Simulation summary

| compound | symmetry | system | theory | result |
|---|---|---|---|---|
| TaRuCoAl | P4mm, #99 | - | MACE-MPA-0 (machine-learned potential) | B0 223 GPa |
| MnCu2 | Pnma, #62 | +3% uniaxial strain along [100] | PBE | magnetic moment per atom 0.00 μ_B/atom |
| V2CN | P4/mmm, #123 | - | PBE | volumetric mass density 5.996 g/cm3; ⟨dNN⟩ 2.065 Å; cell parameter a 2.920 Å; cell parameter along the c axis 4.153 Å; average of the 6 shortest interatomic distances from the V site 2.069 Å |
| Ag2PbSiO4 | Pmmm | - | PBE+D3 | mean density of states in a window of roughly ±0.2 eV centred on EF 0.205 states/eV per atom |